compound, symmetry, theory, ΔE_mix vs. Amm2 In3AlP3As and Amm2 In3AlSb3As [meV per atom]
monoclinic In6Al2Sb3P3As2, "Cm, #8", DFT (PBEsol), 40.74